{"compound": "YSc5AlN7", "space_group": "Cm", "system": "neutral Y-on-Sc antisite (site 4 of 5), 28-atom cell, from the pure elements", "method": "DFT (PBEsol)", "formation energy [eV]": 0.93}
{"compound": "In5Ga2P4As3", "space_group": "Cm", "system": "neutral As vacancy (site 3 of 3), 42-atom host supercell, chemical potentials taken from the elemental phases", "method": "r2SCAN meta-GGA", "remark": "doubtful", "formation energy [eV]": 2.54}
{"compound": "Na2SnF6", "space_group": "P42/mnm", "system": "neutral Na self-interstitial, 36-atom host supercell, chemical potentials taken from the elemental phases", "method": "r2SCAN meta-GGA", "remark": "doubtful", "formation energy [eV]": -0.11}
{"compound": "Mg2Pb3S5", "space_group": "C2/m", "system": "neutral Pb vacancy (site 2 of 2), 40-atom host supercell, chemical potentials taken from the elemental phases", "method": "PBEsol+D3(BJ)", "remark": "doubtful: it includes the strain energy of another functional's geometry", "formation energy [eV]": 2.82}
{"compound": "TaMoS4", "space_group": "R3m", "system": "neutral S vacancy (site 4 of 4), 24-atom cell, from the pure elements", "method": "rVV10", "formation energy [eV]": 3.30}
{"compound": "Ti3Se5", "space_group": "P-1", "system": "neutral Ti vacancy (site 4 of 4), 32-atom supercell, Ti-rich conditions", "method": "DFT-LDA", "remark": "doubtful: it includes the strain energy of another functional's geometry", "formation energy [eV]": 3.70}
{"compound": "InGaSTe", "space_group": "P-6m2", "system": "neutral antisite Te on the S sublattice, 32-atom host supercell, chemical potentials taken from the elemental phases", "method": "SevenNet-l3i5 (machine-learned potential)", "remark": "doubtful: it includes the strain energy of another functional's geometry", "formation energy [eV]": 0.32}
{"compound": "InGa5Sb6", "space_group": "R3", "system": "neutral Sb interstitial, 24-atom cell, from the pure elements", "method": "HSE06 hybrid DFT", "remark": "doubtful: it includes the strain energy of another functional's geometry", "formation energy [eV]": 3.41}